- MoSi2 (molybdenum disilicide) in I4/mmm, added W atom, occupying a Mo site after displacing its Mo atom: r2SCAN meta-GGA local magnetic moment on W 0 Bohr magnetons, relaxation volume 28.2 Å³, minimum W-Si distance 2.46 Å, minimum W-Mo distance 2.48 Å